Simulation summary

| Crystal | Space group | Theory | Absorption of a small sphere in water (400 to 700 nm) [μm²/μm³] | Absorption of a small sphere in water (700 to 1350 nm) [μm²/μm³] |
|---|---|---|---|---|
| InTiTe$_2$ | P$\bar{3}$m1, #164 | r²SCAN+rVV10 | 10 | 6.8 |
| Ba2CaPd4Ge3 | P-4m2 | r²SCAN | 23 | 8.7 |
| Hf4SiC2As | P-6m2 | r²SCAN | 14 | 5.4 |
| Ag$_6$Ga$_5$Al | C2/m, #12 | r²SCAN | 7.6 | 2.5 |
| Zn2InAs2 | P-3m1 | r²SCAN | 9.1 | 4.5 |
| MgCu$_3$ | P6$_3$/mmc, #194 | r²SCAN | 24 | 1.4 |
| Ce3Al | P21/m | r²SCAN | 13 | 3.7 |
| Ca$_2$Ga$_2$Si | C2/m, #12 | r²SCAN | 15 | 6.9 |
| marcasite CrSb$_2$ | - | r²SCAN | 9.3 | 2.6 |
| Pt8ZnAl2 | C2/m | r²SCAN | 15 | 3.9 |
| RuIr3 | Pm-3m | r²SCAN | 6.7 | 2.0 |
| YIrSi$_3$ | I4mm, #107 | r²SCAN | 11 | 4.6 |